Calculated properties

Si-C bond-breaking step in the aqueous etch of Si(OH)₂F-CH₃ (low-k organosilicate glass cluster model) by two HF, 1 M pre-complexed etchant, +3 explicit H2O, associative route, alternative to the lowest route found
functional: ωB97M-V/SMD//B3LYP-D4
remark: this method missed its lab check
Gibbs energy barrier at 25 °C (largest rise from the reactants or any minimum reached first): 153.1 kJ/mol

aqueous-phase attack of the HF₂⁻ ion that cleaves the Si–N bond of SiF₃-NHSiH₃ (a cluster representing silicon nitride), 1 additional explicit water molecule(s), etchant 1 mol/L, associative pathway
functional: ωB97M-V/SMD//B3LYP-D4
remark: this method missed its lab check; with so few waters the barrier may be far off; ωB97M-V's Si-N barriers are far below those from measured etch rates
Gibbs energy barrier at 25 °C (largest rise from the reactants or any minimum reached first): 34.6 kJ/mol
log10 of the Eyring rate per bond in s⁻¹ (25 °C, 1 mol/L of etchant): 6.7